amorphous TiO2 surface bearing 4.1 OH groups per nm², reaction TiCl4 → TiCl3* + Cl*, 1.46 nm² surface unit cell
functional: r2SCAN+rVV10
remark: one patch of a glass that a learned potential made
Ti–O separation at the saddle point for the bond that forms: 1.92 Å
Cl–Ti separation at the saddle point for the bond that forms: 2.29 Å
dTS(Ti–Cl) of the bond cleaved in the reaction: 3.08 Å
lower bound on ν_imag of the transition state: 56 cm-1

amorphous Al2O3 surface bearing 7.2 OH groups per nm², reaction TiCl4 → TiCl3* + Cl*, 1.11 nm² surface unit cell
functional: r2SCAN+rVV10
remark: an unconfirmed saddle; one patch of a glass that a learned potential made; other bonds change too; the saddle may be that of another motion; the slab has a lower form
Ti–O separation at the saddle point for the bond that forms: 2.09 Å
Cl–Al separation at the saddle point for the bond that forms: 2.17 Å
dTS(Ti–Cl) of the bond cleaved in the reaction: 3.40 Å
lower bound on ν_imag of the transition state: 20 cm-1

amorphous HfO2 surface bearing 6.7 OH groups per nm², reaction TiCl4 → TiCl3* + Cl*, 1.19 nm² surface unit cell
functional: r2SCAN+rVV10
remark: one patch of a glass that a learned potential made; other bonds change too
Ti–O separation at the saddle point for the bond that forms: 1.69 Å
Cl–Hf separation at the saddle point for the bond that forms: 2.67 Å
dTS(Ti–Cl) of the bond cleaved in the reaction: 3.15 Å
lower bound on ν_imag of the transition state: 79 cm-1

α-cristobalite SiO2(101) with 4.9 single silanols per nm², etch step (*O)3TiF + H2O(g) → (*O)2TiF(OH)···*OH (H2O adding across the Ti-O back bond; Ti in place of the reacting Si atom), 1.63 nm² cell
functional: r2SCAN+rVV10
Ti-O distance at the transition state (a bond that the reaction forms): 1.99 Å
O-H distance at the transition state (a bond that the reaction forms): 1.15 Å
scissile O–H bond length in the transition structure: 1.27 Å
transition-state imaginary frequency ν‡ (lower limit): 818 cm-1